First-principles data

crystal	case	theory	remark	result
monoclinic ZrO2	Se-for-O substitution, charge -1, spin 1/2, on the O site with 3 Zr at a mean 2.09 Å, about C1 symmetry, nucleus: Zr with 6 O at 2.14 to 2.27 Å and 1 Se at 2.49 Å, with the most spin	DD-PBE0 on HSE06 geometries	hardly checked against measurements for such a metal; much of the isotropic part may be the PAW potential's error; the isotropic part is numerically unsure by about 3 MHz; the orbital term is left out, and may be large; the isotropic part lacks core polarization	⁹¹Zr Fermi contact term A_iso 62.5 MHz
bare Cu(111) surface	F atom (bonded to 2 Cu of the surface) of intact adsorbed IF5, adsorbed at an areal density of 1.14/nm²	PBEsol ΔSCF on r²SCAN+rVV10 geometries	not checked against measurements; partly dissociated, with a bond stretched by over 18%	ΔE_B(F 1s) + Φ(adsorbate-free surface), relative to the average over 5 F bonded to I in gaseous IF5 -5.00 eV